Computed values

crystal, system, theory, remark, quadrupole coupling eQVzz/h of ⁹¹Zr [MHz], field-gradient asymmetry η, net spin on the atom (in its Voronoi cell) [electrons], net d spin on the atom (in its PAW sphere) [electrons]
m-O₂Zr, "aluminum–yttrium complex (Al(Zr)–Y(Zr)), charge -1, spin 1/2, about C1 symmetry, nucleus: Zr with 7 O at 2.03 to 2.33 Å, 3.72 Å from the atom with the most spin", HSE06, this charge is never the stable one, -28.5, 0.21, -0.001, -0.001